DFT results

compound & system & functional & remark & harmonic wavenumber (intensity-weighted mean) [cm-1] & harmonic wavenumber with D in place of H [cm-1] \\
\hline
(101) surface of α-cristobalite SiO2 with 4.9 Q³ silanols/nm² & band of the C-C stretch of CH3 bonded to C (mixed with the rock of CH3 bonded to C; the lower in wavenumber of 2 such; 3 modes per cell) at the reacting site after the step O-H* + Hf(OEt)4 → O-Hf(OEt)3* + EtOH, cell covering 1.6 square nanometres & r²SCAN+rVV10 & such values missed their lab check in r2SCAN+rVV10; the product may have lower forms & 922 & 758 \\